Calculated properties

compound; case; method; remark; E(layer 4, under a dimer row) − E(layer 9) [eV]
clean silicon (001) 2×1 surface under an equibiaxial in-plane strain of −1.5%; neutral In atom on Si's site, 2.29 nm² surface cell; r2SCAN+rVV10; "this method missed its lab check; includes a rearrangement of the surface; may include the trapping of the dopant's carrier"; -0.57